DFT results

When the tetragonal CaO₂ (001)/tetragonal PbClF (001) heterojunction is calculated with r2SCAN+rVV10 with HSE06 band edges (remark: this method missed its lab check), the band offset CBM(film) − CBM(substrate) is 2.38 eV.
We ran r2SCAN with HSE06 band edges on Ce at the In position (CeIn) in CuAu-ordered In₀.₅Ga₀.₅P (P4̄m2, #115) (at the allowed chemical potentials that minimize its formation energy) (remark: further charges may be stable) and found that its defect formation energy with EF halfway between the VBM and CBM is 2.46 eV.